| Compound | Case | Method | Remark | Result |
|---|---|---|---|---|
| bare Au(111) surface | ordered monolayer of the alcohol C8H18O (R-OH → RO* + ½ H2, R = octyl), 5.49 × 10¹⁴ molecules/cm², 2 per cell | r2SCAN+rVV10 on rev-vdW-DF2 geometries | this kind of calculation missed its lab check; such changes were mostly too negative; without the herringbone reconstruction | change in work function on coating -0.58 eV |
| the reaction WO2Cl2* → WOCl2* + O* on Si-terminated tetragonal WSi2(112) precovered with 14.5 Si per nm² | 1.24 nm² cell | rev-vdW-DF2 | the saddle has no imaginary mode on a rigid slab; the search may have missed a lower arrangement of the layer; the saddle is mainly another motion than the bond's breaking | W-O distance in the transition state (breaking bond) 2.18 Å; net Bader charge on the adsorbate in the transition state -1.59 e; zero-point correction to the forward barrier -0.02 eV |
| the gas-phase ligand exchange SiBr4 + BCl3 → SiBr3Cl + BBrCl2 | - | r2SCAN-D4//ωB97X-D3(BJ) | not checked against measurements | activation enthalpy at 298 K (from separated reactants, singlet path) 138.1 kJ/mol |
| amorphous InGaZnO4 | nearest metal to an H on metal at interstitial H (charge -1) | r²SCAN | such values missed their lab check; a learned potential made the glass; some sites include a lasting rearrangement of the glass; most sites probably have a lower form | size of the quadrupole coupling C_Q of ⁶⁷Zn (mean over 31 sites where that is Zn) 20.0 MHz; size of the quadrupole coupling C_Q of ⁶⁷Zn (lowest of 31 sites where that is Zn) 9.5 MHz; size of the quadrupole coupling C_Q of ⁶⁷Zn (highest of 31 sites where that is Zn) 35.2 MHz; scatter (1σ) of the size of the quadrupole coupling C_Q of ⁶⁷Zn (over 31 sites where that is Zn) 6.7 MHz; size of the quadrupole coupling C_Q of ⁶⁷Zn (mean over the 19 sites where it's bonded to 3 O and 1 H) 21.7 MHz |